{"compound": "Ru2Ir2CuAl3", "space_group": "R-3m", "system": "(10-10) surface, 4.9 Å film", "method": "PET-OMat-S (machine-learned potential)", "surface energy per unit area [J m-2]": 2.34}
{"compound": "CaMg₄Pd₂", "space_group": "P4₂/mnm, no. 136", "system": "substitutional tin on the magnesium site, 1 in 16", "method": "r²SCAN", "ΔE_sub [eV]": -0.61}